First-principles data

mBEEF gives monoclinic Ga$_2$MgGeN$_4$ (space group Pm, #6) a directionally averaged hole effective mass (harmonic mean) of 0.791 mₑ.